First-principles data

lead(II) metasilicate (PbSiO3) [Pmmn, #59], lattice fixed to that of PbCO3 by rev-vdW-DF2 -> orientationally averaged effective hole mass (harmonic average) 1.087 m0, optical transition energy (median) 7.040 eV